DFT results

| Compound | Case | Functional | Remark | Energy difference between heaped or upright and flat-lying structures (former minus latter) [eV] |
|---|---|---|---|---|
| supported Mg_6 cluster on bare m-HfO2(-111) | non-reacted adsorption configuration | r²SCAN+rVV10 | this method missed its lab check; a larger cell may hold a lower, longer shape | 0.02 |
| a 4-atom Au cluster on bare rutile TiO2(110) | unreacted with the surface | HSE06+D3(BJ)//r²SCAN+rVV10 | the same calculation in r2SCAN+rVV10 missed its lab check; depends on the slab's thickness | 0.56 |
| Zn_2 supported on Si(100)(2×1)-H, two H per dimer (one on each dimer atom) | non-reacted adsorption configuration | rev-vdW-DF2 | the same calculation in r2SCAN+rVV10 missed its lab check | 0.04 |
| a 5-atom Zn cluster on Ir(111) | unreacted with the surface | r²SCAN+rVV10 | this method missed its lab check | 0.62 |
| a 2-atom Fe cluster on α-cristobalite SiO2(101) with 4.9 F per nm² | unreacted with the surface | r²SCAN+rVV10 | this method missed its lab check; the two forms lie at unlike depths, so it's no preference of shape; rests on an intact structure that is metastable against reacting with the surface; the heaped form may be barely stable, or a saddle; the flat form isn't level | 0.63 |
| Fe_6/β-Si3N4(10-10), NH2 density 4.5 nm⁻², NH density 4.5 nm⁻² | non-reacted adsorption configuration | HSE06+D3(BJ)//r²SCAN+rVV10 | the same calculation in r2SCAN+rVV10 missed its lab check; the program warned about an electronic state; the flat form isn't level | -2.31 |
| 5-atom Zn cluster on TiN(111) capped by 1 ML O occupying the N sites of the following layer | non-reacted adsorption configuration | RPBE | the same calculation in r2SCAN+rVV10 missed its lab check; a larger cell may hold a lower, longer shape; an idealized termination | 0.84 |
| Sb_5 cluster on monolayer MoTe2 | non-reacted adsorption configuration | r²SCAN+rVV10 | this method missed its lab check | -0.88 |